Relaxed structures from a DFT study of Ni on In's site at the In core of the perfect 60° dislocation in InP (F-43m)

They can include metastable forms and reference structures, such as a clean host or a free molecule. Learned potentials proposed many of the starting structures, and made any amorphous part.

The defect in the dipole's cell (In287NiP288, charge +1), relaxed in r2SCAN:
576
Lattice="19.6787 -20.5315 -0.9592 23.5939 20.5315 0.4259 0 0 16.707" pbc="T T T"
P 25.868 -0.452 -0.3
P 23.951 -3.838 -0.059
In 19.065 -2.971 -0.062
P 16.717 -3.87 0.048
In 26.366 -2.986 -0.05
P 21.718 -7.252 0.125
P 29.081 -7.202 0.136
In 24.125 -6.402 0.092
P 31.54 -3.61 0.082
P 21.494 -17.537 0.214
In 23.952 -16.658 0.201
P 24.127 -14.093 0.225
In 26.572 -13.261 0.231
P 26.636 -10.676 0.194
In 21.777 -9.814 0.202
In 29.071 -9.812 0.219
In 16.915 -6.413 0.21
In 31.507 -6.252 0.186
P 11.439 -0.669 0.236
In 16.769 -16.683 0.286
P 16.936 -14.13 0.343
In 19.332 -13.242 0.267
P 19.377 -10.684 0.263
In 14.636 -9.86 0.394
P 14.565 -7.331 0.395
In 12.073 -3.123 0.432
In 34.112 -2.886 0.404
P 12.253 -10.707 0.537
In 9.824 -6.636 0.642
P 42.092 -0.465 0.593
In 37.296 0.485 0.689
P 7.409 -7.344 0.764
P 9.806 -4.144 0.796
P 34.671 -0.336 0.803
P 37.947 2.974 0.798
In 5.332 -2.942 0.914
In 35.878 7.312 0.894
In 33.534 4.062 0.972
P 33.472 6.566 1.019
P 5.989 -0.446 1.123
In 8.486 0.401 1.118
In 1.278 0.465 1.107
P 31.178 3.177 1.076
In 31.019 10.669 1.108
P 9.194 2.891 1.194
In 28.676 7.333 1.185
P 28.624 9.86 1.21
In 11.78 3.612 1.278
P 11.77 6.253 1.263
P 26.323 6.414 1.305
In 14.188 7.213 1.321
P 14.206 9.826 1.258
P 21.485 9.813 1.341
In 16.641 10.683 1.325
In 23.884 10.688 1.306
P 23.944 13.245 1.342
P 16.717 13.269 1.327
In 26.337 14.144 1.293
In 26.481 3.87 1.359
P 19.119 6.394 1.384
In 21.526 7.252 1.37
In 19.166 14.097 1.365
P 19.384 16.66 1.432
P 26.524 16.696 1.388
In 21.841 17.543 1.438
P 14.927 -0.539 1.517
P 16.866 2.959 1.453
P 24.136 2.956 1.474
In 19.279 3.83 1.478
In 17.289 0.411 1.64
P 22.203 -0.457 1.733
In 24.577 0.426 1.731
P 29.683 -0.344 1.759
In 31.958 0.855 1.758
P 20.294 -3.847 2.044
In 22.68 -2.987 2.005
P 27.705 -3.779 2.071
In 15.516 -2.998 2.123
In 30.151 -2.887 2.133
P 25.385 -7.233 2.192
In 20.494 -6.401 2.208
In 27.81 -6.365 2.209
In 20.331 -16.661 2.306
P 20.514 -14.102 2.347
In 22.931 -13.23 2.313
P 22.992 -10.663 2.291
P 30.276 -10.725 2.32
In 25.414 -9.811 2.274
P 18.113 -7.278 2.297
P 32.727 -7.163 2.302
P 17.909 -17.577 2.353
In 15.78 -13.262 2.444
In 18.183 -9.831 2.356
In 35.191 -6.357 2.446
P 15.801 -10.717 2.476
In 13.373 -6.526 2.498
P 13.245 -4.002 2.49
P 35.357 -3.77 2.487
In 11.05 -9.923 2.643
In 37.879 -2.986 2.558
P 11.015 -7.413 2.713
P 38.476 -0.472 2.708
In 40.946 0.432 2.678
Ni 34.3 0.726 2.693
In 6.27 -6.467 2.868
In 8.732 -3.24 2.902
In 36.831 3.877 2.903
P 6.332 -3.927 2.989
P 34.467 2.923 3.033
P 36.981 6.413 2.975
In 32.268 7.359 3.117
P 9.428 -0.76 3.239
P 2.422 -0.429 3.19
In 4.887 0.472 3.219
P 5.463 2.995 3.249
In 29.973 3.991 3.184
P 29.889 6.511 3.247
P 32.221 9.873 3.181
In 7.973 3.798 3.276
P 8.098 6.38 3.284
In 10.562 7.19 3.335
In 13.004 10.747 3.331
In 27.444 10.712 3.307
P 13.14 2.904 3.42
P 27.684 2.996 3.446
P 15.458 6.388 3.43
In 25.122 7.271 3.396
P 17.861 9.823 3.419
P 25.067 9.822 3.387
In 20.285 10.671 3.431
P 20.36 13.236 3.449
P 27.468 13.25 3.37
In 22.777 14.111 3.44
In 13.688 0.401 3.515
In 15.588 3.814 3.513
In 22.916 3.839 3.544
P 22.741 6.393 3.461
In 17.886 7.248 3.464
P 22.998 16.668 3.516
In 25.417 17.585 3.492
P 20.532 2.968 3.583
In 28.235 0.503 3.741
P 18.562 -0.454 3.769
P 25.878 -0.45 3.821
In 20.943 0.428 3.781
P 11.458 -0.836 3.93
P 23.952 -3.837 4.118
In 19.071 -2.972 4.114
In 26.366 -2.98 4.125
P 16.725 -3.878 4.219
P 21.721 -7.251 4.301
P 29.094 -7.188 4.314
In 24.128 -6.4 4.268
P 31.58 -3.574 4.267
P 21.497 -17.536 4.385
In 16.776 -16.68 4.443
In 23.954 -16.656 4.38
P 24.13 -14.091 4.4
In 26.576 -13.256 4.407
In 19.336 -13.24 4.44
P 19.379 -10.682 4.439
P 26.642 -10.67 4.369
In 21.779 -9.813 4.377
In 29.076 -9.8 4.394
In 16.914 -6.423 4.385
In 31.521 -6.22 4.367
P 16.942 -14.128 4.518
In 34.174 -2.744 4.531
In 14.626 -9.86 4.576
P 14.559 -7.328 4.585
In 12.04 -3.24 4.603
P 12.245 -10.716 4.717
P 42.1 -0.464 4.75
P 34.754 -0.183 4.653
In 9.813 -6.653 4.821
In 37.313 0.462 4.773
P 7.398 -7.348 4.941
P 9.753 -4.157 4.979
P 37.97 2.956 4.951
In 5.351 -2.94 5.106
In 33.469 4.023 5.102
In 35.851 7.299 5.075
P 33.447 6.537 5.18
P 6.047 -0.444 5.3
In 1.284 0.465 5.279
P 31.11 3.155 5.28
In 28.673 7.332 5.34
In 31.014 10.665 5.284
In 8.564 0.397 5.362
P 9.216 2.899 5.367
P 11.773 6.276 5.444
P 14.209 9.834 5.436
P 28.619 9.858 5.38
In 11.797 3.65 5.497
In 26.474 3.863 5.528
P 26.323 6.409 5.477
In 14.197 7.222 5.506
In 21.529 7.252 5.547
P 21.488 9.814 5.518
In 16.644 10.691 5.5
In 23.887 10.69 5.483
P 23.948 13.248 5.521
P 16.719 13.278 5.492
In 19.169 14.103 5.538
In 26.341 14.147 5.473
P 16.87 2.962 5.631
P 24.128 2.954 5.642
P 19.121 6.395 5.561
P 19.384 16.665 5.601
P 26.538 16.7 5.568
In 21.842 17.544 5.61
P 14.915 -0.537 5.684
In 19.283 3.831 5.654
In 17.283 0.413 5.811
P 22.204 -0.457 5.895
P 29.352 -0.427 5.917
In 24.581 0.424 5.865
P 20.294 -3.844 6.222
P 27.688 -3.808 6.248
In 22.679 -2.986 6.18
In 15.504 -3.015 6.277
In 30.13 -2.903 6.293
In 31.436 0.861 6.324
P 25.377 -7.246 6.369
In 20.497 -6.397 6.383
In 27.8 -6.384 6.386
P 17.914 -17.572 6.518
In 20.334 -16.661 6.477
P 20.516 -14.102 6.521
In 22.932 -13.233 6.49
P 22.99 -10.667 6.467
P 30.278 -10.716 6.497
In 18.194 -9.819 6.532
In 25.412 -9.82 6.451
P 18.117 -7.27 6.474
P 32.732 -7.153 6.478
In 15.806 -13.233 6.619
In 35.193 -6.335 6.601
P 35.367 -3.74 6.622
P 15.813 -10.695 6.654
In 13.366 -6.496 6.686
P 13.223 -3.965 6.694
In 37.89 -2.974 6.732
In 11.049 -9.917 6.821
P 38.493 -0.461 6.831
In 40.96 0.436 6.834
P 11.016 -7.406 6.891
In 34.098 0.705 6.992
In 6.279 -6.451 7.05
In 8.761 -3.185 7.11
In 36.951 3.929 7.06
P 37.015 6.455 7.148
P 6.362 -3.912 7.178
P 34.56 3.186 7.206
In 29.92 4.052 7.345
In 32.265 7.357 7.28
P 9.535 -0.743 7.448
P 2.436 -0.429 7.356
In 4.91 0.464 7.395
P 5.47 2.993 7.422
P 29.869 6.557 7.429
P 32.222 9.873 7.354
In 7.981 3.798 7.456
P 8.102 6.381 7.458
In 10.563 7.199 7.521
In 27.447 10.718 7.481
In 13.007 10.755 7.509
P 27.476 13.258 7.548
P 13.15 2.856 7.591
P 27.653 3.003 7.634
P 15.46 6.379 7.608
P 22.744 6.393 7.638
In 17.884 7.246 7.641
In 25.124 7.274 7.569
P 17.863 9.822 7.592
P 25.07 9.825 7.565
In 20.286 10.672 7.607
P 20.359 13.238 7.625
In 22.777 14.113 7.617
In 13.598 0.286 7.682
In 15.573 3.797 7.692
In 22.914 3.838 7.72
P 22.998 16.672 7.691
In 25.419 17.586 7.668
P 20.53 2.969 7.76
P 18.556 -0.451 7.941
In 20.94 0.426 7.947
In 28.077 0.49 7.944
P 25.762 -0.478 8.015
P 23.94 -3.85 8.295
In 19.059 -2.971 8.287
In 26.352 -2.995 8.298
In 24.121 -6.41 8.445
P 16.712 -3.872 8.39
P 31.578 -3.573 8.444
P 26.642 -10.675 8.546
P 21.715 -7.255 8.478
P 29.091 -7.193 8.492
In 31.518 -6.226 8.544
P 21.502 -17.536 8.558
In 16.807 -16.68 8.625
In 23.96 -16.66 8.554
P 24.132 -14.094 8.576
In 26.578 -13.262 8.584
In 19.344 -13.239 8.617
P 19.381 -10.682 8.616
In 21.779 -9.816 8.554
In 29.076 -9.804 8.574
In 16.913 -6.415 8.56
P 11.433 -0.638 8.578
P 16.952 -14.127 8.693
In 34.202 -2.889 8.741
In 14.627 -9.849 8.752
P 14.557 -7.317 8.761
In 12.059 -3.092 8.809
P 12.248 -10.708 8.893
P 42.106 -0.457 8.917
In 9.824 -6.623 8.998
P 35.017 -0.421 9.034
In 37.475 0.437 8.972
P 7.411 -7.337 9.118
P 38.005 2.957 9.129
P 9.802 -4.132 9.161
In 35.861 7.307 9.249
In 5.341 -2.939 9.288
In 33.448 4.077 9.311
In 1.295 0.464 9.447
P 31.089 3.2 9.429
P 33.444 6.58 9.365
P 6.03 -0.451 9.49
In 8.563 0.388 9.507
P 9.211 2.898 9.547
In 28.661 7.356 9.529
In 31.02 10.675 9.459
P 11.774 6.261 9.617
P 14.21 9.831 9.61
P 28.62 9.878 9.561
In 11.795 3.62 9.652
In 26.453 3.874 9.712
P 19.125 6.397 9.739
P 26.317 6.419 9.659
In 14.192 7.218 9.679
In 21.532 7.253 9.726
P 21.488 9.816 9.696
In 16.642 10.695 9.669
In 23.888 10.69 9.662
P 23.946 13.249 9.7
P 16.714 13.284 9.655
In 19.165 14.105 9.713
In 26.341 14.146 9.652
P 26.531 16.699 9.748
P 16.874 2.963 9.809
P 24.113 2.956 9.828
In 19.285 3.832 9.834
P 19.387 16.669 9.776
In 21.846 17.551 9.786
P 14.944 -0.54 9.861
In 17.294 0.416 9.998
P 22.165 -0.465 10.082
P 29.322 -0.425 10.07
In 24.529 0.424 10.069
In 31.425 0.859 10.326
P 20.284 -3.848 10.395
P 27.681 -3.809 10.423
In 22.669 -2.991 10.356
P 25.375 -7.248 10.546
In 15.51 -3.004 10.467
In 30.121 -2.9 10.466
P 22.991 -10.667 10.644
In 25.412 -9.822 10.627
P 18.112 -7.271 10.649
In 20.491 -6.4 10.559
In 27.797 -6.386 10.562
P 17.935 -17.572 10.703
In 20.349 -16.659 10.656
P 20.521 -14.101 10.699
In 22.936 -13.232 10.665
P 30.275 -10.729 10.674
In 18.192 -9.82 10.707
P 32.728 -7.168 10.654
In 15.808 -13.237 10.79
P 15.812 -10.698 10.826
In 35.198 -6.389 10.796
P 35.382 -3.812 10.841
In 13.365 -6.483 10.862
P 13.229 -3.959 10.868
In 37.897 -2.994 10.916
In 11.052 -9.908 10.997
In 41.005 0.433 11.029
P 11.018 -7.399 11.068
P 38.56 -0.489 11.056
In 34.042 0.679 11.149
In 6.284 -6.45 11.227
In 36.952 3.921 11.225
In 8.768 -3.176 11.277
P 37.016 6.448 11.319
P 6.369 -3.913 11.352
P 34.562 3.157 11.365
P 2.411 -0.423 11.547
In 29.91 4.062 11.519
In 32.261 7.377 11.468
P 32.222 9.889 11.536
P 9.526 -0.733 11.631
In 4.891 0.46 11.574
P 5.461 2.988 11.603
In 7.975 3.79 11.632
P 8.099 6.374 11.637
P 29.869 6.567 11.606
In 10.563 7.185 11.692
P 25.072 9.826 11.745
In 13.002 10.742 11.684
In 27.449 10.72 11.667
P 27.48 13.259 11.728
In 13.566 0.271 11.823
P 13.145 2.848 11.759
P 27.65 3.007 11.808
P 15.458 6.375 11.782
P 22.746 6.394 11.82
In 17.88 7.248 11.815
In 25.126 7.275 11.757
P 17.858 9.826 11.766
In 20.282 10.676 11.784
P 20.353 13.244 11.803
In 22.772 14.118 11.795
In 25.413 17.589 11.848
P 20.534 2.97 11.945
In 15.566 3.791 11.863
In 22.918 3.839 11.912
P 22.99 16.678 11.873
P 18.564 -0.45 12.133
In 20.944 0.428 12.15
In 28.076 0.495 12.117
P 25.762 -0.477 12.193
P 23.934 -3.85 12.47
In 19.064 -2.971 12.467
In 26.347 -2.995 12.474
In 24.119 -6.411 12.621
P 16.72 -3.874 12.573
P 31.569 -3.583 12.614
P 21.493 -17.536 12.747
In 23.952 -16.659 12.733
P 26.639 -10.677 12.724
In 21.778 -9.816 12.73
In 29.074 -9.811 12.749
P 21.713 -7.256 12.654
P 29.088 -7.199 12.667
In 16.914 -6.416 12.739
In 31.514 -6.237 12.719
In 16.808 -16.682 12.799
P 24.128 -14.093 12.755
In 26.575 -13.262 12.76
In 19.344 -13.239 12.793
P 19.379 -10.682 12.792
P 11.418 -0.634 12.772
P 16.952 -14.128 12.866
In 14.629 -9.852 12.925
P 14.56 -7.322 12.932
In 34.188 -2.911 12.924
In 12.064 -3.087 12.977
P 12.249 -10.711 13.066
P 42.078 -0.456 13.142
In 37.461 0.439 13.144
In 9.825 -6.619 13.174
P 34.999 -0.437 13.187
P 7.412 -7.338 13.299
P 9.805 -4.128 13.334
P 38.005 2.955 13.298
In 35.864 7.305 13.421
In 5.345 -2.94 13.458
In 33.461 4.063 13.473
P 33.449 6.568 13.536
In 1.268 0.467 13.642
P 31.097 3.199 13.581
In 31.022 10.676 13.645
P 6.024 -0.451 13.668
In 8.558 0.383 13.69
P 9.206 2.893 13.728
In 28.674 7.344 13.72
P 28.625 9.869 13.745
In 11.791 3.61 13.818
P 11.772 6.252 13.793
P 26.326 6.414 13.843
P 14.208 9.823 13.786
In 23.885 10.692 13.837
In 26.34 14.146 13.827
In 26.479 3.868 13.907
P 19.119 6.396 13.914
In 14.19 7.21 13.853
In 21.526 7.254 13.902
P 21.485 9.816 13.87
In 16.642 10.681 13.854
P 23.945 13.25 13.873
P 16.715 13.267 13.856
In 19.162 14.103 13.899
P 26.534 16.698 13.922
P 14.927 -0.548 14.033
P 16.866 2.96 13.984
P 24.135 2.956 14.015
In 19.277 3.831 14.01
P 19.374 16.669 13.975
In 21.833 17.55 13.971
P 29.316 -0.441 14.239
In 17.276 0.411 14.174
P 22.208 -0.453 14.276
In 24.586 0.428 14.278
In 22.677 -2.985 14.537
In 31.411 0.851 14.453
P 20.292 -3.843 14.576
P 27.676 -3.815 14.596
In 15.511 -3.004 14.644
In 30.115 -2.915 14.638
P 25.371 -7.25 14.721
In 20.496 -6.396 14.738
In 27.793 -6.391 14.736
In 20.327 -16.664 14.842
In 22.928 -13.235 14.844
P 22.986 -10.67 14.821
In 25.408 -9.824 14.804
P 18.115 -7.269 14.828
P 32.727 -7.173 14.83
P 17.901 -17.574 14.896
P 20.511 -14.105 14.88
P 30.274 -10.73 14.851
In 18.193 -9.819 14.885
In 15.807 -13.241 14.964
P 15.814 -10.702 15
In 13.367 -6.497 15.032
In 35.191 -6.377 14.985
P 13.234 -3.975 15.032
P 35.356 -3.791 15.045
In 37.87 -2.982 15.109
In 11.053 -9.916 15.171
P 11.017 -7.407 15.242
In 40.929 0.436 15.241
P 38.438 -0.458 15.297
In 34.024 0.668 15.278
In 6.282 -6.45 15.402
In 8.77 -3.181 15.449
In 36.951 3.918 15.395
P 6.371 -3.912 15.526
P 34.566 3.14 15.534
P 37.015 6.446 15.493
In 32.278 7.355 15.65
P 2.407 -0.429 15.72
In 4.87 0.468 15.734
In 29.964 4.027 15.71
P 32.227 9.871 15.715
P 9.545 -0.741 15.828
P 5.46 2.991 15.779
In 7.971 3.799 15.803
P 8.097 6.379 15.815
P 29.889 6.537 15.792
In 27.448 10.717 15.844
P 13.141 2.847 15.935
In 10.563 7.184 15.865
In 25.123 7.277 15.93
P 17.858 9.817 15.949
P 25.069 9.827 15.919
In 13.003 10.738 15.859
P 27.479 13.257 15.903
In 13.581 0.28 16.007
P 27.696 2.99 15.998
In 15.564 3.79 16.039
P 15.454 6.373 15.959
P 22.743 6.395 15.993
In 17.878 7.241 15.994
In 20.281 10.669 15.96
P 20.356 13.235 15.98
In 22.772 14.111 15.97
P 22.99 16.669 16.047
In 25.408 17.584 16.018
P 20.532 2.97 16.117
In 22.916 3.84 16.085
P 18.562 -0.451 16.302
In 20.943 0.429 16.321
In 28.219 0.493 16.37
